We ran DD-r2SCAN on a C–Hf defect pair (C_Si–Hf_Si) in β-silicon nitride in P63/m (total magnetic moment 0 μB for q = 0 and 1 μB for q = -1) (remark: such values missed their lab check) and found that its free-to-bound emission linewidth at 0 K (electron capture in charge state 0) is 0.52 eV and its emission bandwidth at 0 K for hole capture by a center of charge -1 is 0.67 eV.
When an O atom (bonded to 2 In and 2 Zn; 3.71 Å from the defect) at interstitial H (charge -1; as a hydroxyl; nearest metals Zn at 2.5 Å, Zn at 2.6 Å, Zn at 2.7 Å, Zn at 2.7 Å and In at 2.9 Å) in indium zinc oxide (amorphous, 1 In per 3 Zn) is calculated with r²SCAN (remark: such values missed their lab check; a learned potential made the glass; it may ionize in a larger cell; metals trap two of the electrons, and in HSE06 such forms are almost never as stable as charge +1; includes a lasting rearrangement of the glass), the electric quadrupole coupling constant C_Q of the O-17 nucleus is -2.45 MHz and the asymmetry parameter η of the electric field gradient tensor is 0.76.
When a C–Zn defect pair (C_N–Zn_Al) in wurtzite aluminum nitride (lowest-energy configuration for each charge state) is calculated with HSE (remark: the spin is unsure; not checked against measurements), the minimum principal component of the elastic dipole tensor for q = 0 (positive = expansive) is 3.4 eV, the intermediate principal elastic dipole component, charge 0 (sign convention: positive = expansive) is 13.0 eV and the highest principal component of the elastic dipole tensor, P_max (charge state 0, positive for expansion of the host) is 13.0 eV.
We ran rev-vdW-DF2 on TiBr4(ads) on Al3Ti(110) (Al-term., 3.6 CH3CH(CH2)CH3/nm² preadsorbed) (slab cell with a surface area of 1.4 nm²) (remark: this method missed its lab check on clean surfaces; the program warned about an electronic state; an adsorbed state may be short-lived; it binds differently on the clean surface) and found that its change in adsorption energy relative to the clean surface (positive = weaker binding) is 1.63 eV.
We ran PBE0-D4//rev-vdW-DF2 on solid Mo(dmamp)2(NtBu)2 (molecular crystal, space group P-1, 2 formula units per primitive cell, hypothetical packing copied from the W analogue) (remark: the same calculation in rev-vdW-DF2 missed its lab check on differences between like compounds) and found that its molar sublimation enthalpy Δ_subH_m(298 K) is 101.0 kJ mol⁻¹.
When gaseous Ti(OiPr)4 (name: tetraisopropoxotitanium (TTIP)) is calculated with binary-encounter-Bethe (BEB) theory on G0W0 levels//ωB97X-D3(BJ) (remark: not checked against measurements), the peak value of the total electron ionisation cross-section Q_ion is 46.5 Å² and the E(σ_max) for electron-impact ionization is 78 eV.
We ran r²SCAN on a Ga atom (with a share of the trapped electrons; neighbours O at 1.92, 1.94 and 1.97 Å; nearest metal Ga at 2.48 Å; 1.56 Å from the defect) at an O vacancy with one H 2.9 Å away (charge -1; as H on metal; the missing O was bonded to 3 Ga; the metals nearest to the vacant site are Ga at 1.6 Å, Ga at 1.6 Å, Ga at 2.1 Å, Ga at 3.4 Å and Ga at 3.4 Å) in gallium zinc oxide (amorphous, 5 Ga per 1 Zn) (remark: a learned potential made the glass; metals trap two of the electrons) and found that its increase in s-electron count within the atomic sphere relative to the same atom without the defect is 0.14.
When an N vacancy with added O near the Al2O3/Al0.25Ga0.75N(0001) interface (1.5 Å deep in Al0.25Ga0.75N, interface 1, Ga-face (0001) Al0.25Ga0.75N/Al2O3) is calculated with HISS (remark: one site in one model; not checked against measurements), the Eb(O) at constant q = 0 (vs. free O atom, Eb > 0 means bound) is 7.50 eV, the Eb(O) at constant q = -1 (vs. free O atom, Eb > 0 means bound) is 7.34 eV and the O binding energy relative to the gas-phase atom (positive when bound, electron chemical potential at the Al0.25Ga0.75N CBM) is 7.34 eV.
We ran PBE0-D3(BJ)//ωB97X-D3(BJ) on the gas-phase dissociative electron attachment e⁻ + ScH(NEtMe)2 → ScH(NEtMe) + NEtMe⁻ (remark: not checked against measurements) and found that its 0 K thermochemical threshold energy is 3.17 eV.
When diffusion of the interstitial O along the coincidence interface of Al3Sc(111) with Si-terminated 3C-SiC(111) (matched at 4:13 surface cells, rotated by 13.9°, SiC strained by 4.1% and 4.1%) is calculated with GGA-PBEsol (remark: the same calculation in r2SCAN missed its lab check; an idealized interface), the Em along [10-1] is 1.55 eV, the Em along [-12-1] is 1.55 eV, the lowest activation energy for migration along the boundary minus that in the bulk is 1.12 eV and the migration barrier in the easiest direction minus the bulk's, plus the segregation energy is -0.21 eV.
When gaseous ZnCl(NSi2H6) (name: chloro(disilylamido)zinc) is calculated with G0W0@ωB97X-D3(BJ)//ωB97X-D3(BJ) (remark: not checked against measurements), the ionisation energy of occupied level 8, counted from the highest, degenerate levels grouped is 13.5 eV, the ionisation energy of occupied level 9, counted from the highest, degenerate levels grouped is 13.6 eV, the ionisation energy of occupied level 10, counted from the highest, degenerate levels grouped is 14.3 eV, the ionisation energy of occupied level 11, counted from the highest, degenerate levels grouped is 17.0 eV, the ionisation energy of occupied level 12, counted from the highest, degenerate levels grouped is 18.1 eV and the ionisation energy of occupied level 13, counted from the highest, degenerate levels grouped is 18.4 eV.
When an Al–vacancy defect pair (Al_Y–V_O) in bixbyite yttria (charge +1, spin 1/2, on the Y site with 6 O at a mean 2.28 Å, about C1 symmetry, nucleus: O with 4 Y at 2.20 to 2.36 Å, 6.09 Å from the atom with the most spin) is calculated with DD-PBE0 on HSE06 geometries, the isotropic ¹⁷O hyperfine constant A_iso is -10.1 MHz, the uniaxial hyperfine constant b of the oxygen-17 nucleus (A∥ = a + 2b) is -1.41 MHz, the ¹⁷O quadrupole coupling constant is -0.76 MHz and the spin-up minus spin-down electron count in the atom's Voronoi cell is 0.010 electrons.
We ran BEEF-vdW on rev-vdW-DF2 geometries on an ordered monolayer of the amine C12H27N (R-NH2 → RNH2*, R = dodecyl) on bare tetragonal SrTiO3(001), TiO2-ended (remark: this kind of calculation missed its lab check) and found that its energetically most favourable coverage on a per-molecule basis, of 3.3 and 4.95 is 3.30 molecules/nm².
When an O atom (in C6H15O3Ti; bonded to H and Ti; accepting an H bond from O) of the adsorbed product of the step O-Ti(OiPr)3* + H2O → O-Ti(OH)(OiPr)2* + iPrOH (earlier: Ti(OiPr)4 binds at O-H and loses OiPr as iPrOH) on amorphous InGaZnO4 with 6.9 OH groups/nm² (coverage = 0.86/nm2) is calculated with r2SCAN+rVV10 (remark: one small patch, and a learned potential made the glass; the surface is metastable, as it has a lower form; the product may have lower forms), the d(O–H) is 0.96 angstrom, the d(O–Ti) is 1.92 angstrom, the hydrogen-bond distance to the H of the donor O–H group is 1.74 angstrom and the vertical distance above the highest heavy atom of the adsorbate-free surface is -0.8 angstrom.
We ran r2SCAN+rVV10 on rutile-structured TiO2 with 2 gallium substituted for titanium and 1 missing oxygen atom per 8 formula units ((101) epilayer commensurately strained on SnO2, most stable atomic arrangement identified, sp. gr. P1, crystallographic axes of ideal rutile) (remark: not checked against measurements; for one orientation of the dopants; the film keeps a shear from its dopants' order) and found that its a is 4.711 angstrom, its unit-cell dimension b is 4.748 angstrom and its unit-cell edge length c is 2.955 angstrom.
We ran r2SCAN-D4/SMD//B3LYP-D4 on Si–C bond cleavage in the SiC or SiCO cluster model SiF3-C(SiH3)3 by F⁻ in aqueous solution (with 3 extra explicit water molecules and 1 M etchant, via an associative route) (remark: this method missed its lab check) and found that its free energy of the pre-reaction complex with respect to the isolated reactants at 25 °C is 35.0 kJ mol⁻¹, its relative free energy ΔG of the adduct IM1 at 25 °C (separated reactants taken as zero) is -17.9 kJ mol⁻¹, its ΔG(separated reactants → transition state 2) for forming the Si–O bond at 25 °C is -3.3 kJ mol⁻¹, its free energy of intermediate 2 (an adduct) with respect to the isolated reactants at 25 °C is -10.9 kJ mol⁻¹, its Gibbs free energy of intermediate 3 (bond cleaved, new group on the central atom) relative to the separated reactants at 25 °C is 42.5 kJ mol⁻¹ and its free energy of TS4 (3 hydrogen transfers) relative to the isolated reactants at 25 °C is 42.3 kJ mol⁻¹.